Calculations on Na2CdRh2O6 [C2/m] with r²SCAN yield a shortest Rh–O distance of 2.00 Å, a shortest Cd–O distance of 2.25 Å and a shortest Na–O distance of 2.31 Å.
With r²SCAN, we obtain for CrPd9Zn2 [#123] a shortest Pd–Zn distance of 2.72 Å, a shortest Pd–Pd bond length of 2.73 Å and a shortest Cr–Pd distance of 2.74 Å.
With r²SCAN, we obtain for Ca2RhAu3Ga4 [P-4m2] a shortest Au–Ga distance of 2.53 Å, a shortest Rh–Ga distance of 2.53 Å and a shortest Ca–Au distance of 3.17 Å.
Calculations on MnIr2Al3 [#123] with r²SCAN yield a shortest Ir–Al distance of 2.58 Å and a shortest Mn–Al distance of 2.65 Å.
With r2SCAN+rVV10, we obtain for Sr2Pt4Bi3Sb [#115] a shortest Pt–Bi distance of 2.70 Å, a shortest Pt–Sb distance of 2.73 Å and a shortest Sr–Pt distance of 3.50 Å.
Calculations on Hf2Ti4N3S3 [C2/c] with r²SCAN yield a shortest Ti–N distance of 2.13 Å, a shortest Hf–N distance of 2.17 Å and a shortest Ti–S distance of 2.54 Å.
With r2SCAN+U, we obtain for RbLuCoO3 [#63] a shortest Co–O distance of 1.92 Å, a shortest Lu–O distance of 2.25 Å and a shortest Rb–O distance of 2.98 Å.
Calculations on TlGaPaCl6 [#163] with r2SCAN+rVV10 yield a shortest Pa–Cl distance of 2.65 Å, a shortest Ga–Cl distance of 2.97 Å and a shortest Tl–Cl distance of 3.16 Å.
Calculations on α-BaCu4S3 with r²SCAN yield a shortest Cu–S distance of 2.19 Å and a shortest Ba–S distance of 3.15 Å.
With r2SCAN+rVV10, we obtain for NbBr2F2 [Immm] a shortest Nb–F distance of 1.88 Å and a shortest Nb–Br distance of 2.56 Å.
Calculations on brannerite-type MnV2O6 with r2SCAN+U yield a shortest V–O distance of 1.67 Å and a shortest Mn–O distance of 2.08 Å.
With r²SCAN, we obtain for Ba3Pa2O5N2 [#139] a shortest Pa–N distance of 2.06 Å, a shortest Pa–O distance of 2.23 Å, a shortest Ba–N distance of 2.64 Å and a shortest Ba–O distance of 3.01 Å.